Calculated properties

When Ca4HgCl8 (space group C2/m) is calculated with r2SCAN+rVV10 shifted to the HSE06 gap, the refractive index n (λ → ∞) is 1.73, the electronic dielectric constant is 2.98, the RI at 589 nm is 1.76, the Δn(λ → ∞) is 0.034, the Δn at 589 nm is 0.042 and the V-number is 30.
When Ir$_2$MgRh (space group Imm2, No. 44) is calculated with r2SCAN, the ⟨V$_{Bader}$⟩(Mg) is 4.9 Å^3, the ⟨V$_{Bader}$⟩(Rh) is 16.5 Å^3 and the ⟨V$_{Bader}$⟩(Ir) is 17.9 Å^3.
We ran r2SCAN on ordered CsMg$_{0.5}$Zn$_{1.5}$F$_6$ (space group R-3m, No. 166) and found that its principal component of the electric field gradient at the cesium site is 0.15 ×10²¹ V/m², its quadrupole asymmetry parameter for cesium is 0.00, its Cs quadrupolar coupling constant C$_Q$ (absolute value) is 0.012 MHz, its max. NQR freq. (Cs) is 0.003 MHz, its principal component of the electric field gradient at the magnesium site is 0.34 ×10²¹ V/m² and its quadrupole asymmetry parameter for magnesium is 0.00.
We ran r2SCAN+U on Mg2VO2(BO3) (space group Pbam) and found that its effective mass of electrons is 5.70 m₀.